Computed values

We ran MS1 on a 2D form of UNI (space group P4/nmm) (1 layer) and found that its largest local spin magnetic moment μ_spin is 1.986 Bohr magnetons.
When Bi substituting for Ba in Ba2NbIrO6 (space group Fm-3m) (1 in 8) is calculated with DFT-r2SCAN, the largest local spin magnetic moment μ_spin is 0.154 Bohr magnetons.
When Ba2UMnS2O4 (space group I4/mmm) is calculated with optB88-vdW+U, the largest local spin magnetic moment μ_spin is 4.542 Bohr magnetons.
When Ti substituting for V in VRu2Si (space group P4/mmm) (1 in 8) is calculated with DFT-HSE06, the largest local spin magnetic moment μ_spin is 1.368 Bohr magnetons.